Computed values

When the mean line of the regular Se atoms inside the monolayer WSe2 in a stack of amorphous Al2O3/monolayer WSe2 stack is calculated with HSE06 ΔSCF on HSE06+D3(BJ) geometries (remark: one small model of the interface), the difference of the Se 3d binding energy from that of gaseous H2Se (the solid's counted from the valence band maximum of monolayer WSe2, and the gas's from the vacuum level) is -8.34 eV. When an added Se atom (bonded to 2 Si at 2.22 Å with an angle of 105°; 2.1 Å into the amorphous SiO2 from the interface) at an N dangling bond (backed by two Si) with Se in place of the N (charge 0; 2.1 Å into the amorphous SiO2 from the interface) in a stack of model of the nitrided Si(001)–SiO2 interface is calculated with PBEsol ΔSCF on HSE06 geometries (remark: atoms' shifts narrowly missed their lab check; one small model of the interface), the difference of the Se 3d binding energy from that of gaseous H2Se (the solid's counted from the valence band maximum of Si, and the gas's from the vacuum level) is -7.74 eV.